| formula | space group | case | theory | result |
|---|---|---|---|---|
| Al<sub>4</sub>SbP<sub>3</sub> | Amm2 | - | r2SCAN+rVV10 | density 2.99 g/cm³; energy above competing phases 68 meV/atom; cohesive energy 4.09 eV/atom |
| TiSnO<sub>4</sub> (titanium tin oxide) | Cmmm | - | r²SCAN | density 5.67 g/cm³; energy above competing phases 25 meV/atom; cohesive energy 5.79 eV/atom |
| Ca12Bi8Ge11SiO48 | I-4 | - | r2SCANh | calculated least direct gap 4.08 eV; calculated band gap with spin-orbit coupling 3.59 eV; density 5.76 g/cm³; energy above competing phases 44 meV/atom |
| PtTe<sub>5</sub> (platinum telluride) | P2/m | - | r²SCAN | formation energy -0.17 eV/atom |
| Ti3Ni4Ga2 | P-3m1 | - | r²SCAN | bulk modulus 169 GPa |
| YHfN<sub>2</sub> (yttrium hafnium nitride) | R-3m | - | r²SCAN | volume 12.9 Å³/atom |
| (20-21) intermetallic ZrTc<sub>2</sub> surface | P6<sub>3</sub>/mmc | - | GGA-PBEsol | surface energy 2.83 J/m2 |
| (201) AgSbTe surface | Pnma | - | r²SCAN | surface energy 0.27 J/m2 |
| La<sub>6</sub>Ga<sub>11</sub>TaO<sub>28</sub> (lanthanum gallium tantalum oxide) | C2 | - | r²SCAN | magnetic moment 0.00 μB/atom |
| (001) CaBi<sub>6</sub>O<sub>4</sub>(PO<sub>4</sub>)<sub>4</sub> surface | P-1 | - | r²SCAN | adsorption energy of whole H2 in r2SCAN -0.07 eV |
| Ni<sub>5</sub>Si<sub>3</sub> (nickel silicide) | P6<sub>3</sub>/mcm | selenium at an interstitial site (Se<sub>i</sub>) | r²SCAN | binding energy of one added Se atom -2.10 eV; volume that one added Se atom takes up 19.5 Å³; change of the cell's net moment with one Se atom added 0.00 μB |
| HgZn<sub>3</sub>Se<sub>4</sub> (mercury zinc selenide) | P-43m | - | r²SCAN | shear modulus 24 GPa; Young's modulus 64 GPa |
| In<sub>2</sub>TeS | P3m1 | - | rev-vdW-DF2 | volume 37.3 Å³/atom |
| La<sub>4</sub>Cu<sub>3</sub>Sb<sub>8</sub> (lanthanum copper antimonide) | I-42m | - | r²SCAN | volume 26.5 Å³/atom |
| intermetallic CaCd<sub>3</sub> | Pnma | - | r²SCAN | magnetic moment 0.00 μB/atom |
| CsPI<sub>3</sub> | P2<sub>1</sub>/c | - | r2SCAN+rVV10 | density 4.29 g/cm³; energy above competing phases 77 meV/atom; cohesive energy 2.45 eV/atom |